DFT results

formula, symmetry, method, result
Ca2Ni5Cu5, Pmmm, DFT-r2SCAN, bulk modulus 125 GPa
YGaSn, I4_1md, DFT-r2SCAN, field gradient Vzz (Y) 3.71 ×10²¹ V/m²; field gradient's asymmetry (Y) 0.31; field gradient Vzz (Ga) 3.08 ×10²¹ V/m²; field gradient's asymmetry (Ga) 0.32; quadrupole coupling size (Ga) 12.8 MHz; highest NQR line (Ga) 6.48 MHz